Formula, Space group, Theory, Result
Sc6SiTe3Se2, "C2/m, No. 12", DFT (r2SCAN), elastic constant C11 130 GPa; elastic constant C12 38.1 GPa; elastic constant C13 49.1 GPa; elastic constant C22 130 GPa; elastic constant C23 49.9 GPa; elastic constant C33 126 GPa
ZrCuSi, "I4/mmm, No. 139", DFT (r2SCAN), elastic constant C11 263 GPa; elastic constant C12 112 GPa; elastic constant C13 78.6 GPa; elastic constant C33 300 GPa; elastic constant C44 90.0 GPa; elastic constant C66 140 GPa